Computed values

crystal	case	functional	remark	result
amorphous Ga-Zn-O with Ga:Zn = 1:5	Zn atom (bonded to 4 O at 1.95 to 2.09 Å) (the higher in coupling of 2 such), melt-quench model no. 6, without defects	r²SCAN	such values missed their lab check; a learned potential made the glass	zinc-67 quadrupolar coupling C_Q 40.4 MHz; quadrupolar asymmetry 0.31
amorphous Ga-Zn-O with Ga:Zn = 5:1	Zn atom (bonded to 4 O; 2.64 Å from the defect) at interstitial H (charge +1; as a hydroxyl; nearest metals Ga at 2.3 Å, Ga at 2.4 Å, Ga at 2.6 Å, Zn at 2.6 Å and Ga at 3.1 Å)	LAK on r2SCAN geometries	such values missed their lab check; a learned potential made the glass	zinc-67 quadrupolar coupling C_Q -26.7 MHz
amorphous In-Zn-O with In:Zn = 2:1	Zn atom (bonded to 4 O; 3.53 Å from the defect) at an O vacancy holding one H (charge +1; as H on metal; the missing O was bonded to 4 In; nearest metals In at 1.9 Å, In at 2.4 Å, In at 2.4 Å, In at 2.8 Å and Zn at 3.5 Å)	HSE06 on r2SCAN geometries	such values missed their lab check; a learned potential made the glass	zinc-67 quadrupolar coupling C_Q 9.4 MHz
a-In–Ga–Zn–O with cation ratio In:Ga:Zn = 1:1:4	Zn atom (with a share of the trapped electrons; neighbours O at 1.86 and 2.01 Å; H at 2.00 Å; nearest metal In at 2.57 Å; 2.0 Å from the defect) at an O vacancy holding one H (charge -1; as H on metal; the missing O was bonded to 1 In and 3 Zn; nearest metals Zn at 1.7 Å, Zn at 1.9 Å, Zn at 2.0 Å, In at 2.4 Å and Zn at 3.6 Å)	LAK on r2SCAN geometries	such values missed their lab check; a learned potential made the glass; it may ionize in a larger cell; metals trap two of the electrons, and in HSE06 such forms are almost never as stable as charge +1; includes a lasting rearrangement of the glass	zinc-67 quadrupolar coupling C_Q -29.0 MHz; quadrupolar asymmetry 0.78